Simulation summary

With RPBE, we obtain for a (100) slab of Ho4PdGa12 in Im-3m a non-dissociative N2 adsorption energy with the RPBE functional of -0.29 eV.

With RPBE, we obtain for a (001) slab of YFe2B2 in I4/mmm a non-dissociative N2 adsorption energy with the RPBE functional of -0.41 eV.

With RPBE, we obtain for the (211) surface of Th4AlGe in I422 a non-dissociative N2 adsorption energy with the RPBE functional of -2.87 eV.

With RPBE, we obtain for a (001) slab of HfTi4N4 in I4/m a non-dissociative N2 adsorption energy with the RPBE functional of -1.18 eV.